Calculated properties

compound, space group, method, formation enthalpy [eV per atom]
beta-Li2BeSiO4, -, r²SCAN, -2.83
Pd6BH3, P31m, r²SCAN, -0.14